Ga5 O12 Y3 in Ia3̄d, nitrogen at the oxygen position (N_O); r²SCAN with HSE06 band edges (remark: further charges may be stable); emission linewidth at 300 K for electron capture by the 0 charge state: 0.64 eV